{"compound": "aniline adsorbed on hydroxylated α-Al2O3(1-102), with 4.1 terminal OH and 4.1 bridging OH per nm²", "system": "coverage 0.82 per nm², intact", "method": "r²SCAN+rVV10", "E_def(surface) [eV]": 0.59, "E_def(adsorbate) [eV]": 0.06, "interaction energy of the deformed adsorbate and surface [eV]": -2.71, "E_ads,nl (nonlocal dispersion part of the adsorption energy) [eV]": -0.43}
{"compound": "Si(100)-(2×1), with one NH2 and one H on each dimer, and every NH2 on the same side of the row", "system": "reaction N-H* + SiH2(NEt2)2 → N-SiH2(NEt2)* + HNEt2 (first ligand exchange), 1.18 nm² cell", "method": "HSE06-D3(BJ)//r²SCAN+rVV10 with a ωB97M-V cluster correction", "remark": "r2SCAN+rVV10 missed its lab check on barriers; a higher saddle may lie on the way; crowded by its periodic images; the by-product is still bonded", "backward activation energy from the adsorbed product complex [eV]": 0.52}
{"compound": "monoclinic gallium sesquioxide", "system": "tin-for-gallium substitution next to a zinc-for-gallium substitution, charge +1, spin 1/2, on the Ga site with 4 O at a mean 1.84 Å and the Ga site with 6 O at a mean 2.00 Å, about Cs symmetry, nucleus: Ga with 6 O at 1.88 to 2.10 Å, 4.36 Å from the atom with the most spin, mean of 2 alike", "method": "r²SCAN on HSE06 geometries", "net unpaired spin inside the atomic Voronoi polyhedron [electrons]": 0.000}
{"compound": "bare Ru(0001) surface", "system": "band of the symmetric stretch of H bonded to Ru and Si (mixed with the antisymmetric stretch of H bonded to Ru and Si; 2 modes per cell) at the reacting site after the step SiH3(NiPr2) → SiH3* + NiPr2*, 1.0 nm² cell", "method": "rev-vdW-DF2", "remark": "not checked against measurements; the product may have lower forms", "per-cell infrared absorption intensity for light polarized normal to the surface [km/mol]": 9.2}
{"compound": "gallium mononitride (GaN)", "system": "calcium-for-gallium substitution next to a tin-for-gallium substitution, charge +1, spin 1/2, about C1 symmetry, nucleus: Sn with 4 N at 2.00 to 2.05 Å, part of the defect, 4.9 Å from the atom with the most spin", "method": "DFT-HSE06", "net unpaired spin inside the atomic Voronoi polyhedron [electrons]": 0.000}
{"compound": "hafnium zirconate (HfZrO4)", "space_group": "Pc", "system": "nitrogen-for-oxygen substitution, on the O site with 2 Hf + 1 Zr neighbours at a mean 2.11 Å, net spin 1 μB at charge 0 and 0 μB at charge -1, in a metastable form at charge -1", "method": "HISS", "remark": "one charge is never the lowest (negative U); the host also self-traps holes; such barriers missed their lab check, and real ones can be far lower", "Eb,p (classical, CC diagram, q = -1 before capture) [eV]": 0.53, "hole capture barrier from Marcus theory (initial charge state -1) [eV]": 0.50}
{"compound": "rutile SnO2", "space_group": "P42/mnm", "system": "Y on Sn's site, charge +1, spin 1, about C2v symmetry, nucleus: Sn with 6 O at 2.04 to 2.09 Å, 3.66 Å from the atom with the most spin, mean of 4 alike", "method": "DFT-HSE06", "remark": "the isotropic part lacks core polarization", "smallest-magnitude principal value of the ¹¹⁹Sn hyperfine tensor [MHz]": 8.26, "A(¹¹⁹Sn) principal value (middle in magnitude) [MHz]": 9.83, "largest-magnitude ¹¹⁹Sn A-tensor principal component [MHz]": 10.2}
{"compound": "aluminium antimonide (AlSb)", "space_group": "F-43m", "system": "primary knock-on aluminum atom, bonded to 4 Sb, 144-atom cell at 0 K, kicked along [1 1 0.17], 28° from pointing at a bonded neighbour, on a line that passes 0.5 Å from the Al atom 4.3 Å ahead, one trajectory after a recoil of 15.7 eV", "method": "PBEsol on r²SCAN geometries", "remark": "not checked against measurements", "excess energy of the relaxed damaged cell over the undamaged cell [eV]": 2.24}